Computed values

Within rMS-RPBEl, Ni4PtPd2Mn in No. 123 is found to have a net spin moment of 1.0 μB per atom.

Within HSE06+D3, LaFAt2 in No. 160 is found to have a calculated direct gap E_g,dir of 3.127 eV, a modulus of rigidity (Hill average) of 9.18 GPa, a Hill Young's modulus E_H of 23.61 GPa, a C11 of 67.36 GPa, a C12 of 28.08 GPa and a C13 of 3.53 GPa.